With optB88-vdW//rev-vdW-DF2, we obtain for the reaction cyclo[C(CO)CHCHCHCH]* → cyclo[C(C)CHCHCHCH]* + O* on Rh(211) (remark: the same calculation in rev-vdW-DF2 missed its lab check) an E$_{TS}$ − E$_{IS}$, with the adsorbed reactant as initial state of 0.94 eV and a transition-state energy relative to the gas-phase reactant of -2.66 eV.
Calculations on the dissociation step SiFCH$_{3}$(a) → CH$_{3}$(a) + SiF(a) on the Si-terminated C49-TiSi$_{2}$(021) slab (bulk cell with a < c < b) with RPBE//rev-vdW-DF2 yield an E$_{TS}$ − E$_{IS}$, with the adsorbed reactant as initial state of 1.31 eV.
With rev-vdW-DF2, we obtain for CH$_{3}$O* → CH$_{3}$* + O* on Ir(111) (remark: this method missed its lab check) an E$_{TS}$ − E$_{IS}$, with the adsorbed reactant as initial state of 1.37 eV.
Calculations on the reaction MoCp(CO)2(NO)* → MoCp(CO)(NO)* + CO* on Mo(110) precovered with 11.4 H per nm² (periodic surface cell of 1.75 square nanometres) with optB88-vdW//rev-vdW-DF2 (remark: the same calculation in rev-vdW-DF2 missed its lab check on clean surfaces' barriers; an adsorbed state may be short-lived; the barrier may be too high, as the path starts above the reactants' lowest state) yield an E$_{TS}$ − E$_{IS}$, with the adsorbed reactant as initial state of 1.14 eV.
With rev-vdW-DF2, we obtain for the formation of CH$_{3}$NC* and H* from CH$_{3}$NCH* on the Mo/N-terminated β-Mo$_{2}$N(001) slab (remark: this method missed its lab check) an E$_{TS}$ − E$_{IS}$, with the adsorbed reactant as initial state of 0.50 eV.
Calculations on CH$_{3}$CH$_{2}$CH$_{2}$* → CH$_{3}$CHCH$_{2}$* + H* on Ru(0001) with r2SCAN+rVV10//rev-vdW-DF2 (remark: the same calculation in rev-vdW-DF2 missed its lab check) yield an E$_{TS}$ − E$_{IS}$, with the adsorbed reactant as initial state of 0.09 eV.
With r2SCAN+rVV10//rev-vdW-DF2, we obtain for the reaction CH3CH2CH2C* → CH3CH2CHC* + H* on Sc/Si-terminated ScSi(010) (axes c < a < b) (remark: the same calculation in rev-vdW-DF2 missed its lab check; the program warned about an electronic state) an E$_{TS}$ − E$_{IS}$, with the adsorbed reactant as initial state of 0.74 eV.
With RPBE//rev-vdW-DF2, we obtain for SiF$_{3}$I(ads) → SiF$_{3}$(ads) + I(ads) on NiSi(111) with mixed Ni/Si termination (remark: the reactant is unbound in this method, so this means little) an E$_{TS}$ − E$_{IS}$, with the adsorbed reactant as initial state of 0.48 eV.
Calculations on CH$_{3}$C(CH$_{2}$)OH* → CH$_{2}$C(CH$_{2}$)OH* + H* on Cu(111) with r2SCAN+rVV10//rev-vdW-DF2 (remark: the same calculation in rev-vdW-DF2 missed its lab check) yield an E$_{TS}$ − E$_{IS}$, with the adsorbed reactant as initial state of 1.09 eV and a transition-state energy relative to the gas-phase reactant of 0.26 eV.
With RPBE//rev-vdW-DF2, we obtain for RhH(PF$_{3}$)$_{4}$(ads) → Rh(PF$_{3}$)$_{4}$(ads) + H(ads) on Si-terminated RhSi(011) (MnP type, axes b < a < c) (remark: the reactant is unbound in this method, so this means little) an E$_{TS}$ − E$_{IS}$, with the adsorbed reactant as initial state of 0.78 eV.
Calculations on the reaction OH* → H* + O* on Al-terminated Al3Ti(110) with r2SCAN+rVV10//rev-vdW-DF2 (remark: the same calculation in rev-vdW-DF2 missed its lab check) yield an E$_{TS}$ − E$_{IS}$, with the adsorbed reactant as initial state of 0.64 eV.
With RPBE//rev-vdW-DF2, we obtain for the surface reaction AlH(CH$_{3}$)_ads → AlH_ads + CH$_{3}$_ads at the Al/Sc-terminated (111) surface of Al$_{3}$Sc an E$_{TS}$ − E$_{IS}$, with the adsorbed reactant as initial state of 1.42 eV.